{"compound": "O/Ir(111) after exposure to 100 L of O₂ at 300 K", "method": "the mean of r²SCAN and BEEF-vdW", "remark": "a bulk oxide is more stable", "differential O adsorption energy at the final coverage [eV]": -0.729, "integral adsorption energy per O atom [eV]": -1.38}
{"compound": "O/Zr(0001) after exposure to 30 L of O₂ at 300 K", "method": "the mean of r²SCAN and BEEF-vdW", "remark": "a bulk oxide is more stable", "differential O adsorption energy at the final coverage [eV]": -4.82, "integral adsorption energy per O atom [eV]": -5.69}
{"compound": "chemisorbed O on 1 ML Pd/Ru(0001) after dosing 100 L of O₂ at 300 K", "method": "the mean of r²SCAN and BEEF-vdW", "differential O adsorption energy at the final coverage [eV]": -0.765, "integral adsorption energy per O atom [eV]": -0.759}
{"compound": "oxygen on W(110), after 1 L of O2 at 350 K", "method": "r²SCAN (VASP)", "differential O adsorption energy at the final coverage [eV]": -4.31, "integral adsorption energy per O atom [eV]": -4.25}
{"compound": "O/Re(0001) after exposure to 300 L of O₂ at 600 K", "method": "PET-MAD (a learned potential)", "differential O adsorption energy at the final coverage [eV]": -3.50, "integral adsorption energy per O atom [eV]": -4.47}
{"compound": "chemisorbed O on 1 ML Ru/Pt(111) after dosing 3 L of O₂ at 350 K", "method": "the mean of r²SCAN and BEEF-vdW", "differential O adsorption energy at the final coverage [eV]": -2.62, "integral adsorption energy per O atom [eV]": -3.02}
{"compound": "O/Ru(0001) after exposure to 30 L of O₂ at 400 K", "method": "BEEF-vdW (VASP, hop ceiling: 10)", "differential O adsorption energy at the final coverage [eV]": -1.76, "integral adsorption energy per O atom [eV]": -2.21}
{"compound": "oxygen on a monolayer of Pd on Au(111), after 3 L of O2 at 350 K", "method": "BEEF-vdW (VASP)", "differential O adsorption energy at the final coverage [eV]": -1.19, "integral adsorption energy per O atom [eV]": -1.17}
{"compound": "oxygen on a monolayer of Pt on Ir(111), after 10 L of O2 at 450 K", "method": "PET-MAD (a learned potential)", "differential O adsorption energy at the final coverage [eV]": -1.02, "integral adsorption energy per O atom [eV]": -1.41}
{"compound": "O/Ag(111) after exposure to 30 L of O₂ at 400 K", "method": "PET-MAD (a learned potential)", "differential O adsorption energy at the final coverage [eV]": -1.42, "integral adsorption energy per O atom [eV]": -1.43}
{"compound": "O/Rh(111) after exposure to 5 L of O₂ at 300 K", "method": "the mean of r²SCAN and BEEF-vdW", "differential O adsorption energy at the final coverage [eV]": -1.83, "integral adsorption energy per O atom [eV]": -1.89}
{"compound": "oxygen on a monolayer of Mo on W(110), after 3 L of O2 at 300 K", "method": "PET-MAD (a learned potential)", "differential O adsorption energy at the final coverage [eV]": -4.26, "integral adsorption energy per O atom [eV]": -4.83}
{"compound": "O/Nb(110) after exposure to 100 L of O₂ at 300 K", "method": "PET-MAD (a learned potential)", "differential O adsorption energy at the final coverage [eV]": -4.93, "integral adsorption energy per O atom [eV]": -5.51}